Formula	Symmetry	System	Method	Remark	Result
hydrogen-terminated germanium (110) with one Ge-H bond per top-layer atom	-	etch step (*Ge)(*GeH)Ge(OH)2 + H2O(g) + H2O(g) → (*GeH)Ge(OH)3 + *GeH + H2O(g) (H2O breaking the Ge-Ge back bond, with a second H2O as the proton's relay; once the site has reacted with 1 H2O), lateral cell size: 1.36 nm²	transition-state theory on r²SCAN+rVV10	this method missed its lab check on barriers	log₁₀ of the surface reaction rate constant k (s⁻¹) from the adsorbed state at 25 °C -2.0; log₁₀ of the surface reaction rate constant k (s⁻¹) from the adsorbed state at 250 °C 4.4; log₁₀ of the surface reaction rate constant k (s⁻¹) from the adsorbed state at 600 °C 7.8
splitting of surface-bound Si₂H₆ into 2 surface-bound SiH₃ fragments on the (321) face of molybdenum already carrying 3.6 N(CH₃)₂ per square nanometer	-	periodic surface cell of 1.11 square nanometres	optB88-vdW//rev-vdW-DF2	the same calculation in rev-vdW-DF2 missed its lab check on clean surfaces' barriers; the layer rearranges into a higher form than its reference, and a lower one may exist; getting through the layer probably has a higher barrier; only an estimate, as no saddle converged	energy of the activated complex relative to the reactant in the gas phase -0.03 eV
the reaction Ru(chd)(CO)3* → Ru(cyclo[CH2CHCHCHCHCH])(CO)3* + H* on Al/Ru-terminated RuAl(110)	-	chd: 1,3-cyclohexadiene	harmonic transition-state theory on RPBE//rev-vdW-DF2	the barrier may be far too high, as the path may not begin at the reactant's lowest pose	log10 of the forward rate constant in s⁻¹ at 200 °C -1.7; log10 of the forward rate constant in s⁻¹ at 300 °C 1.2; log10 of the forward rate constant in s⁻¹ at 400 °C 3.2; log10 of the probability of reaction per surface impingement from the gas at 300 °C -7.7
decomposition of SiH₃CH₃* to SiH₂CH₃* + H* over silicon-terminated Mo₃Si(110) with preadsorbed oxygen (17.0 atoms/nm²)	-	periodic surface cell of 1.35 square nanometres	rev-vdW-DF2	the layer has a lower arrangement that the search missed; the surface itself rearranges; counts from the reactant's rearranged layer; the top may be too high, as its layer is in a higher form than the reactant's; the search may have missed a lower arrangement of the layer; may include a further rebuilding of the surface	stretched Si-H bond length in the TS geometry (bond breaking) 2.08 Å; absolute value of the transition-state imaginary frequency, frozen slab 918 1/cm; net atomic Bader charges summed over the adsorbate in the transition state -0.13 e; ΔZPE‡ (forward) -0.07 eV
GaAs (space group F-43m) doped with Tl to 1.4×10²¹ cm⁻³ (6.25% substitution of Ga)	-	periodic neutral impurities, r2SCAN lattice of the undoped host, spin-orbit coupling neglected	TASK on r²SCAN geometries	not checked against measurements	conduction band velocity normalized to the undoped band's at the level one electron per dopant would reach (corrected for the dopant array's band folding) 0.99; retained spectral weight (unfolded conduction band, at the level for 1 electron/dopant) 82 %; fraction of conduction-band weight on thallium at the level one electron per dopant would fill to 15 %; pre-doping CB weight on the replaced atom at E_F for 1 e⁻ per dopant 3.9 %
non-crystalline Si₂N₂O with functional groups at areal densities of 1.7 nm⁻² (NH₂), 3.4 nm⁻² (OH) and 3.4 nm⁻² (NH)	-	etch step (*NH)(*O)Si(OH)2 + H2O(g) → (*O)Si(OH)3 + *NH2 (H2O breaking the Si-N back bond; once the site has reacted with 1 H2O), Si center with bond distances of 1.62, 1.63 and 1.66 Å to O and 1.71 Å to N before reaction, 1.71 Å bond cleaved, 1.18 nm² simulation cell	r²SCAN+rVV10	one patch of a glass that a learned potential made; one site of one small amorphous model; the surface is metastable, as it has a lower form	theoretical E_g of the thin slab before reaction, surface states included 4.39 eV
a single Sn adatom on bare ZrN(100)	-	-	RPBE	the same calculation in r2SCAN+rVV10 missed its lab check on barriers; the program warned about an electronic state	lowest hopping diffusion barrier 1.177 eV
InP	-	complex of a P antisite on the In site and a P antisite on the In site, charge +2, Cs symmetry, atom: the defect's P with the longer distance to its nearest P, with 4 P as neighbours	r²SCAN	the defect has a further local mode, which wasn't calculated; further local modes may be missing; may depend on the cell's size and k-points	ω_E (stiffest axis, all other atoms clamped) 309 1/cm; middle principal Einstein frequency of the atom with the rest of the lattice held fixed 290 1/cm; ν̃_E (softest axis, all other atoms fixed) 249 1/cm
α-Al₂O₃	R3̄c	complex of Al-site Y and interstitial O, charge -1, spin 1/2, about C1 symmetry, nucleus: Y with 7 O at 2.09 to 2.30 Å, part of the defect, 3.87 Å from the atom with the most spin	PBEsol on HSE06 geometries	this charge is never the stable one	N↑ − N↓ in the atom's Voronoi cell 0.015 electrons
HfSiO₄	I4₁/amd	O-site Se, at the chemical-potential limit giving the lowest formation energy, Δμ(Se) = 0 eV, Δμ(O) = -3.5 eV (elemental references)	r²SCAN with HSE06 band edges	not checked against measurements	E_f(q = +3, E_F = E_VBM) -1.51 eV; E_f(q = +2, E_F = E_VBM) 0.01 eV; E_f(q = +1, E_F = E_VBM) 1.78 eV; E_f(q = 0, E_F = E_VBM) 3.96 eV; E_f(q = -1, E_F = E_VBM) 10.17 eV; E_f(q = -2, E_F = E_VBM) 15.61 eV
interstitial H near the interface of pseudomorphic Ge on Si(001)	-	depth 6.8 Å in Si (interface 1), bonded to 2 Si in charge state +1 and to 1 Si in charge state -1	HSE06	one site in one model	spin-only total magnetic moment of the supercell, charge state +1 0.00 μB; minimum bond length at the H atom (H–Si bond), charge state +1 1.584 Å; net atomic charge on the H atom from IAO population analysis, charge state +1 -0.14 e
RuO(chd) adsorbed on Ru(10-15) precovered with 11.8 O per nm²	-	1.35 nm² cell, chd: 1,3-cyclohexadiene	rev-vdW-DF2	this method missed its lab check on clean surfaces; the layer rearranges into a higher form than its reference, and a lower one may exist; an adsorbed state may be short-lived; the search may have missed a lower arrangement of the layer; it binds differently on the clean surface	adsorption energy penalty vs. the clean surface (positive = weaker binding) 3.21 eV
reaction CoCp2(g) + CH3OH(g) → Co(s) + 2 CpH(g) + HCHO(g)	-	-	ωB97M-V with measured sublimation enthalpies	this method missed its lab check	enthalpy change of the reaction at 298 K 0.21 eV
HfO₂(1̄11) (monoclinic), bare then modified, O ⟶ 2 Cl at 0.8 nm⁻²	-	recoil ejection of HfCl from the surface, single trajectory, E_recoil = 19.6 eV, HfCl with its bridging ligands kicked collectively along the outward normal, 5 Hf–O + 1 Hf–Cl + 1 Cl–Hf bonds to the surface, Hf depth 1.77 Å below the top atom, cell area 1.31 nm², 0 K, leaving fragment = kicked atoms + ligands still attached − any lost	r²SCAN molecular dynamics	may be off, as the trajectory didn't conserve energy well	rise of the departing fragment at 13.9 fs 0.57 Å; rise of the departing fragment at 25.55 fs 1.02 Å; rise of the departing fragment at 41.04 fs 1.54 Å; rise of the departing fragment at 57.25 fs 2.02 Å; rise of the departing fragment at 77.99 fs 2.51 Å; rise of the departing fragment at 108.08 fs 3.00 Å
6-cation-layer unsupported (101) slab of anatase TiO₂ (space group I41/amd)	-	2×1 in-plane supercell, bare slab, 2 Gd replacing Ti plus 1 O vacancy in a 39 Å² cell, dopants in the film's middle layers	r²SCAN on r²SCAN+rVV10 geometries	not checked against measurements	solution energy (taking up bixbyite Gd2O3 and giving off rutile TiO2) 0.943 eV per Gd; unsigned change in vacuum-level step relative to the undoped film 0.26 eV
bilayer of GaSe-type GaInTe2 (Te-Ga-In-Te from the bottom) on GaSe-type GaInTe2 (Te-In-Ga-Te from the bottom) sliding from AbbA BaaB to AbbA CbbC stacking	-	stacking written from the bottom layer up, anion sites capitalized	optB86b-vdW	not checked against measurements; sensitive to the choice of valence shells	interlayer binding energy (in AbbA CbbC stacking) 18.79 meV/Å²; sliding barrier out of AbbA CbbC stacking 32.03 meV per unit cell; sliding barrier per area (out of AbbA CbbC stacking) 2.104 meV/Å²; sliding barrier height leaving AbbA BaaB stacking 18.52 meV per unit cell; peak interlayer shear stress (out of AbbA CbbC stacking) 433 MPa
zinc-blende GaAs	F-43m	Sn on Ga's site next to a vacancy of As, charge +1, spin 1/2, about Cs symmetry, nucleus: As with 4 Ga at 2.44 to 2.48 Å, 2.48 Å from the atom with the most spin, mean of 2 alike	DD-PBE0 on HSE06 geometries	this charge is never the stable one; the sign means little, as η is near 1	C_Q(⁷⁵As) 19.5 MHz
beta-Ga₂O₃	C2/m	complex of Ga-site Ge and interstitial O, charge 0, spin 1/2, on the Ga site with 4 O at a mean 1.84 Å, about C1 symmetry, nucleus: Ga with 5 O at 1.86 to 1.99 Å, 1.99 Å from the atom with the most spin	r²SCAN on HSE06 geometries	this charge is never the stable one; the isotropic part lacks core polarization; in a test radical the isotropic part was over 25% off the all-electron value	isotropic hyperfine parameter a(⁶⁹Ga) -54.8 MHz; axial hyperfine coupling constant b of ⁶⁹Ga (with A∥ = a + 2b) 1.88 MHz
hydrogen interstitial (H_i) in amorphous In-Ti oxide with In:Ti = 5:1	-	q = -1, H–Ti = 1.89 and 2.00 Å, nearest O at 2.34 Å from H	r²SCAN	a learned potential made the glass; this method's wavenumbers just missed their lab check	highest harmonic wavenumber of H 1330 1/cm; Bader net charge on hydrogen -0.55 e
GaN(0001̄):H	-	reaction Zn(C2H5)2(g) + H* → ZnC2H5* + C2H6(g) (exchange with a surface group; the molecule's C atom bonds to the surface group's H atom, and the rest of the molecule stays on the surface) at a surface N atom, H coverage of 3/4 monolayer, surface supercell of 1.05 nm²	transition-state theory on rev-vdW-DF2//r²SCAN+rVV10	not checked against measurements	log10 of the rate in s⁻¹ per unoccupied site for gas-phase reactant at 1 Torr crossing the barrier at 700 °C 0.0; log10 of the rate in s⁻¹ per unoccupied site for gas-phase reactant at 1 Torr crossing the barrier at 900 °C 0.1; log10 of the rate in s⁻¹ per unoccupied site for gas-phase reactant at 1 Torr crossing the barrier at 1100 °C 0.2; log10 k (s⁻¹) for barrier crossing from the adsorbed state, 700 °C 7.5; log10 k (s⁻¹) for barrier crossing from the adsorbed state, 900 °C 8.4; log10 k (s⁻¹) for barrier crossing from the adsorbed state, 1100 °C 9.0
adsorbate-free Au(111) surface	-	ordered monolayer of the thiol C11H22S (R-SH → RS* + ½ H2, R = undec-10-enyl), molecular coverage 5.49 nm⁻², 2 per periodic cell	rev-vdW-DF2	this kind of calculation missed its lab check; without the metal adatoms that real thiolates bind; such tilts were far too large; without the herringbone reconstruction	avg. tail tilt vs. surface normal 26 degrees
bare W(110) slab	-	C atom (in C2H5N; bonded to 3 H and N) of the adsorbed product of the step NMe2* → MeN=CH2* + H* (earlier: NMe2 is adsorbed alone), adsorbed at an areal density of 0.88/nm²	r²SCAN ΔSCF on r²SCAN+rVV10 geometries	not checked against measurements; the product may have lower forms	core-level C 1s binding-energy shift (relative to C bonded to 3 H and N in gaseous HNMe2, after adding the adsorbate-free surface's work function) -1.08 eV; initial-state part of the C 1s shift (relative to C bonded to 3 H and N in gaseous HNMe2, after adding the adsorbate-free surface's work function) 1.48 eV; final-state (screening) part of the C 1s shift (relative to C bonded to 3 H and N in gaseous HNMe2, after adding the adsorbate-free surface's work function) -2.56 eV
fourth transition state in the aqueous cleavage of the Si-O bond of SiF3-OSn(OH)3 (a cluster model of a silicate of Sn) by HF with H3O⁺	-	3 further explicit waters, etchant at 1 mol/L, its parts already together, associative path; at this point: Si-O breaks and H transfer	B3LYP-D4/C-PCM	-	r(Si–O_leaving) 2.762 Å; magnitude of the imaginary wavenumber 55 1/cm
ScN	Fm3̄m	mode I cleavage on (110), stepped cut, 4.50 × 6.36 Å cell	PBEsol on rescaled r²SCAN geometries	not checked against measurements	Griffith work of fracture after relaxation (both fracture surfaces together, lowest-energy structure identified by r2SCAN) 4.18 J/m^2
In on Al's site near the interface of amorphous Al2O3 on amorphous In3GaZn2O8	-	0.3 Å into the amorphous Al2O3 from interface 1, at a site bonded to 4 O, Fermi level at the VBM of amorphous In3GaZn2O8, against tetragonal In and fcc Al	HISS	one site in one model; a charge may be bound only by the small cell; a hybrid's energy for a metal is a doubtful reference; not checked against measurements	formation energy of the +1 charge state 3.39 eV
ordered In₀.₂₅Al₀.₇₅As	P4̄3m	Al-site Pt, alloy with ordered site occupancies	DD-RSH-CAM	-	most positive thermodynamically stable charge state 1 e; q_min (lowest stable charge state) -2 e
gaseous WH2Br3	-	-	ωB97M-V//ωB97X-D3(BJ)	-	spin multiplicity M of the ground electronic state 2
substitutional Ta–V_Ni pair diffusion along the Σ3 (112)[11̄0] symmetric tilt grain boundary in CsCl-type NiAl	-	-	RPBE	not checked against measurements; a path might leave an antisite behind; a lower path may exist	[11̄0] migration barrier 2.51 eV; [111̄] migration barrier 2.65 eV; lowest-direction migration energy relative to bulk 0.14 eV; migration barrier in the easiest direction minus the bulk's, plus the segregation energy -0.69 eV
α-Ga₂O₃ (R-3c) doped with Ce on 6.25% of the Ga sites (2.6×10²¹ cm⁻³)	-	periodic neutral impurities, r2SCAN lattice of the undoped host, spin-orbit coupling neglected	r²SCAN	not checked against measurements; dopant states pin the Fermi level, so the carrier count is an estimate	theoretical mean height above the valence band edge of the minority-spin impurity band in the forbidden gap 0.26 eV; theoretical lowest energy of the in-gap impurity band in the minority-spin channel with respect to the valence band edge 0.06 eV; theoretical upper edge of the minority-spin impurity band in the gap, measured from the valence band maximum 0.37 eV; percentage occupancy of the spin-down (minority) impurity band in the gap 100 %; in-gap IB weight on Ce (minority spin, ↓) 7 %; projection of the spin-down (minority) in-gap impurity band onto the atoms adjacent to Ce 47 %
amorphous Ga-Zn oxide (Ga:Zn = 2:1)	-	Ga atom (with a share of the trapped electrons; neighbours O at 1.89, 1.95 and 1.98 Å; nearest metal Ga at 2.64 Å; 1.38 Å from the defect) at an O vacancy (charge 0; the missing O was bonded to 3 Ga; nearest metals Ga at 1.4 Å, Ga at 1.5 Å, Ga at 2.8 Å, Ga at 3.4 Å and Ga at 3.6 Å)	r²SCAN	not checked against measurements; a learned potential made the glass; includes a lasting rearrangement of the glass; with the core hole its sign may differ	initial-state gallium 1s core-electron binding energy minus its mean value in the film without defects 0.27 eV; Ga 1s binding energy shift in the initial-state approximation, relative to the same atom without the defect -0.17 eV
gas-phase ligand-exchange intermediate (reactants WHF₅ + AlH₃, products WH₂F₄ + AlH₂F)	-	singlet state, old and new bonds both present	r²SCAN-D4//ωB97X-D3(BJ)	not checked against measurements	enthalpy relative to the separated reactants at 298 K -171.8 kJ mol⁻¹
amorphous Al2O3 between TaN(001) electrodes with 4.8 more O per nm²	-	Al atom (bonded to 4 O at 1.74 to 1.84 Å; 2.0 Å from the defect's centre; 4.0 Å into the amorphous Al2O3 from the electrode's outer plane) at an O vacancy (2.0 Å into the amorphous Al2O3 from the electrode's outer plane) in a stack	LAK ΔSCF on r²SCAN geometries	atoms' shifts narrowly missed their lab check; one small model of the interface; the stack has a lower, rebuilt form; includes a wider rearrangement of the stack; the oxide's binding energies are probably too high	Al 2p BE (vs. E_F, calibrated to one measured line) 75.57 eV